First-principles data

With rVV10, we obtain for ordered In0.5Ga0.5Se in R3m (at a pressure of 2 GPa) a calculated bandgap of 0.00 eV.
Calculations on Ti4SSeTe6 in Pm with PBE yield a calculated bandgap of 0.00 eV.
Calculations on a free-standing 2D crystal of MoSn2Ti2Se10 with LDA yield a calculated bandgap of 0.00 eV.
Experiment gives Mg2GeO4 (spinel, Fd-3m) an optical gap of 5.1 eV (film, spectroscopic ellipsometry). Calculations on Mg2GeO4 in Fd-3m (+2% biaxial strain in the (110) plane) with HSE06@PBE yield a calculated bandgap of 4.77 eV.
Calculations on ordered SbCl1.5Br1.5 in Pm with LDA yield a calculated bandgap of 2.79 eV.
With PBE, we obtain for W3Nb3C5 in Cm (+2.4% strain along the [100] axis, no transverse cell relaxation) a calculated bandgap of 0.00 eV.
In the lab, BiSeBr (Pnma) shows an optical gap of 1.5 eV (light polarised E parallel to c). Calculations on bismuth selenobromide in Pnma with GW (G₀W₀@PBE) (remark: doubtful: the step to a band edge, which was taken from another method's bands, may not hold here) yield a calculated bandgap of 2.11 eV.
With HSE06, we obtain for gold(I) bromide in I41/amd (at a pressure of 2 GPa) a calculated bandgap of 2.01 eV.
Calculations on ordered Hf0.25Zr0.75O2 in P-4m2 ((001) biaxial strain, ε_∥ = +1.5%, ε_⊥ = 0) with PBEsol yield a calculated bandgap of 3.84 eV.
Calculations on MoTiHf2Si4 in Pmmm (at a pressure of 3 GPa) with revPBE yield a calculated bandgap of 0.00 eV.
Calculations on SnSi3C2Ge2 in Pmm2 (-2.4% biaxial strain in the (100) plane) with PBE yield a calculated bandgap of 0.00 eV.
With PBE, we obtain for KNbO3 in C2/m a calculated bandgap of 3.43 eV.